Calculated properties

Q: What does r²SCAN+rVV10 give for BaRuSi [Cmcm, No. 63]?
A: The Ru quadrupolar coupling magnitude is 111 MHz, the highest nuclear quadrupole resonance frequency of ruthenium is 33.2 MHz, the principal EFG component Vzz at the Si site is 2.07 ×10²¹ V/m² and the electric field gradient asymmetry η at the silicon nucleus is 0.05.